Simulation summary

clean ruthenium (0001) surface, reaction Ru(PhEt)(Et-chd) → Ru(PhEt)* + Et-chd* (Ru(PhEt)(Et-chd) = (1-ethyl-1,4-cyclohexadiene)(ethylbenzene)ruthenium) at a full inhibitor layer of pyridine (bound by pyridine → pyridine*; 2.5 per nm²), A = 1.57 nm² per cell by optB88-vdW//r2SCAN+rVV10 (remark: not checked against measurements; from a constrained structure, not a true saddle; its electronic state is in doubt; the inhibitors move aside, over an unknown barrier) -> transition-state level, with the zero of energy at the separated reactants 3.52 eV, activation barrier relative to the adsorbed state 4.73 eV, inhibitor-induced shift in transition-state energy (inhibited minus uninhibited surface, each at its best site) 5.34 eV